DFT results

r²SCAN+U+rVV10 predicts that Cs2Mn2Cl7 in Cmmm, orthorhombic has an average QTAIM atomic volume of Cs of 40.5 Å3, an average QTAIM atomic volume of Mn of 12.0 Å3 and an average QTAIM atomic volume of Cl of 32.0 Å3.
r²SCAN gives Ca8Ir2Ag in Cm an average QTAIM atomic volume of Ca of 19.0 Å3, an average QTAIM atomic volume of Ir of 59.3 Å3 and an average QTAIM atomic volume of Ag of 57.6 Å3.
r²SCAN predicts that Sr2InRhO6 in P21/c, monoclinic has an average QTAIM atomic volume of Sr of 15.9 Å3, an average QTAIM atomic volume of In of 11.1 Å3, an average QTAIM atomic volume of Rh of 10.0 Å3 and an average QTAIM atomic volume of O of 12.9 Å3.
r²SCAN predicts that Yb5Re2O12 in C2/m, monoclinic has an average QTAIM atomic volume of Yb of 12.7 Å3, an average QTAIM atomic volume of Re of 9.8 Å3 and an average QTAIM atomic volume of O of 13.3 Å3.
r²SCAN gives ZrVP in P4/nmm, tetragonal an average QTAIM atomic volume of Zr of 14.8 Å3, an average QTAIM atomic volume of V of 11.2 Å3 and an average QTAIM atomic volume of P of 20.1 Å3.
r²SCAN+rVV10 predicts that Pb6Bi2Po2S7 in R-3m, rhombohedral has an average QTAIM atomic volume of Pb of 24.5 Å3, an average QTAIM atomic volume of Bi of 26.1 Å3, an average QTAIM atomic volume of Po of 41.5 Å3 and an average QTAIM atomic volume of S of 28.1 Å3.
r²SCAN gives Hf2Ni9Al in P4/mmm an average QTAIM atomic volume of Hf of 11.8 Å3, an average QTAIM atomic volume of Ni of 12.8 Å3 and an average QTAIM atomic volume of Al of 5.3 Å3.
r²SCAN gives Ca4RhCu3 in Pmm2, orthorhombic an average QTAIM atomic volume of Ca of 15.8 Å3, an average QTAIM atomic volume of Rh of 34.2 Å3 and an average QTAIM atomic volume of Cu of 29.4 Å3.
r²SCAN gives Sc4MgC2Te in P-6m2 an average QTAIM atomic volume of Sc of 11.9 Å3, an average QTAIM atomic volume of Mg of 35.0 Å3, an average QTAIM atomic volume of C of 19.4 Å3 and an average QTAIM atomic volume of Te of 30.4 Å3.
r²SCAN predicts that NiPd2Sn4 in R-3m, rhombohedral has an average QTAIM atomic volume of Ni of 14.3 Å3, an average QTAIM atomic volume of Pd of 20.2 Å3 and an average QTAIM atomic volume of Sn of 21.7 Å3.
r²SCAN gives BiPdSe in P3m1, trigonal an average QTAIM atomic volume of Bi of 25.6 Å3, an average QTAIM atomic volume of Pd of 19.0 Å3 and an average QTAIM atomic volume of Se of 24.6 Å3.
r²SCAN gives AgIn6Ga3 in P21/c, monoclinic an average QTAIM atomic volume of Ag of 22.0 Å3, an average QTAIM atomic volume of In of 25.0 Å3 and an average QTAIM atomic volume of Ga of 20.8 Å3.
r²SCAN gives HfPt2Cu in Pmmn, orthorhombic an average QTAIM atomic volume of Hf of 11.8 Å3, an average QTAIM atomic volume of Pt of 19.2 Å3 and an average QTAIM atomic volume of Cu of 11.7 Å3.
r²SCAN gives Zr2Ir6B in Fm-3m, cubic an average QTAIM atomic volume of Zr of 11.4 Å3, an average QTAIM atomic volume of Ir of 17.2 Å3 and an average QTAIM atomic volume of B of 5.1 Å3.
r²SCAN+rVV10 gives FeVTe3 in P21/m, monoclinic an average QTAIM atomic volume of Fe of 13.6 Å3, an average QTAIM atomic volume of V of 11.4 Å3 and an average QTAIM atomic volume of Te of 34.8 Å3.
r²SCAN gives WCo in R-3m, rhombohedral an average QTAIM atomic volume of W of 14.9 Å3 and an average QTAIM atomic volume of Co of 10.9 Å3.
r²SCAN predicts that quasi-skutterudite Ca3Rh4Sn13 has an average QTAIM atomic volume of Ca of 14.4 Å3, an average QTAIM atomic volume of Rh of 22.0 Å3 and an average QTAIM atomic volume of Sn of 25.6 Å3.
r²SCAN gives YBiSn2O7 in Imma, orthorhombic an average QTAIM atomic volume of Y of 12.7 Å3, an average QTAIM atomic volume of Bi of 17.2 Å3, an average QTAIM atomic volume of Sn of 10.0 Å3 and an average QTAIM atomic volume of O of 13.6 Å3.
r²SCAN predicts that Sr3AlTi2O9 in P-3m1 has an average QTAIM atomic volume of Sr of 15.2 Å3, an average QTAIM atomic volume of Al of 3.1 Å3, an average QTAIM atomic volume of Ti of 6.6 Å3 and an average QTAIM atomic volume of O of 12.5 Å3.
r²SCAN gives La2AgIn8 in P4/mmm, tetragonal an average QTAIM atomic volume of La of 23.7 Å3, an average QTAIM atomic volume of Ag of 21.7 Å3 and an average QTAIM atomic volume of In of 27.5 Å3.
r²SCAN gives Y6Mg23Au in Fm-3m, cubic an average QTAIM atomic volume of Y of 21.3 Å3, an average QTAIM atomic volume of Mg of 24.7 Å3 and an average QTAIM atomic volume of Au of 39.9 Å3.
r²SCAN gives CaSc2AlO in P4/mmm, tetragonal an average QTAIM atomic volume of Ca of 13.0 Å3, an average QTAIM atomic volume of Sc of 13.6 Å3, an average QTAIM atomic volume of Al of 38.4 Å3 and an average QTAIM atomic volume of O of 12.9 Å3.
r²SCAN+rVV10 predicts that Pb2AcUS6 in R3 has an average QTAIM atomic volume of Pb of 25.9 Å3, an average QTAIM atomic volume of Ac of 25.5 Å3, an average QTAIM atomic volume of U of 18.8 Å3 and an average QTAIM atomic volume of S of 31.8 Å3.
r²SCAN+rVV10 gives Sr5Ag2N in Fmmm, orthorhombic an average QTAIM atomic volume of Sr of 31.3 Å3, an average QTAIM atomic volume of Ag of 46.9 Å3 and an average QTAIM atomic volume of N of 21.7 Å3.
r²SCAN predicts that Mn3FeAsP3 in Pm has an average QTAIM atomic volume of Mn of 9.8 Å3, an average QTAIM atomic volume of Fe of 10.1 Å3, an average QTAIM atomic volume of As of 16.7 Å3 and an average QTAIM atomic volume of P of 15.7 Å3.
r²SCAN gives BaZnSi in Pmmm, orthorhombic an average QTAIM atomic volume of Ba of 28.7 Å3, an average QTAIM atomic volume of Zn of 23.2 Å3 and an average QTAIM atomic volume of Si of 28.4 Å3.
r²SCAN gives Y2Zn2Ga in C2/m, monoclinic an average QTAIM atomic volume of Y of 17.7 Å3, an average QTAIM atomic volume of Zn of 23.8 Å3 and an average QTAIM atomic volume of Ga of 23.7 Å3.
r²SCAN+rVV10 gives Bi2GeTe4 in R-3m an average QTAIM atomic volume of Bi of 27.1 Å3, an average QTAIM atomic volume of Ge of 20.4 Å3 and an average QTAIM atomic volume of Te of 38.2 Å3.
r²SCAN predicts that Sr2BeO3 in Cmce has an average QTAIM atomic volume of Sr of 16.2 Å3, an average QTAIM atomic volume of Be of 1.4 Å3 and an average QTAIM atomic volume of O of 15.2 Å3.
r²SCAN predicts that CuMgPuSe3 in P21/m, monoclinic has an average QTAIM atomic volume of Cu of 12.7 Å3, an average QTAIM atomic volume of Mg of 6.1 Å3, an average QTAIM atomic volume of Pu of 21.3 Å3 and an average QTAIM atomic volume of Se of 31.0 Å3.
r²SCAN gives Ba2RhAu3Sn4 in P-4m2 an average QTAIM atomic volume of Ba of 26.7 Å3, an average QTAIM atomic volume of Rh of 23.9 Å3, an average QTAIM atomic volume of Au of 27.8 Å3 and an average QTAIM atomic volume of Sn of 23.9 Å3.
r²SCAN+rVV10 predicts that C20H18Br4Cl2I2N2O2 in P-1 has an average QTAIM atomic volume of C of 9.7 Å3, an average QTAIM atomic volume of H of 6.1 Å3, an average QTAIM atomic volume of O of 15.7 Å3, an average QTAIM atomic volume of N of 11.1 Å3, an average QTAIM atomic volume of I of 50.9 Å3 and an average QTAIM atomic volume of Br of 32.9 Å3.